monoclinic CsEuAsSe<sub>3</sub> [#14] by r2SCAN+rVV10 => density 5.35 g/cm³, energy above competing phases 23 meV/atom, cohesive energy 3.68 eV/atom
orthorhombic Hf<sub>36</sub>CoSi<sub>17</sub>C<sub>18</sub> [#38] by r²SCAN => density 10.69 g/cm³, energy above competing phases 143 meV/atom, cohesive energy 7.08 eV/atom, states at Fermi level 0.34 per eV per atom
monoclinic CuPdTe<sub>4</sub> [#10] by r²SCAN => density 7.66 g/cm³, energy above competing phases 32 meV/atom, cohesive energy 3.01 eV/atom, states at Fermi level 0.46 per eV per atom
tetragonal PrBi<sub>2</sub>O<sub>4</sub>Br [#123] by HSE => density 7.97 g/cm³, energy above competing phases -61 meV/atom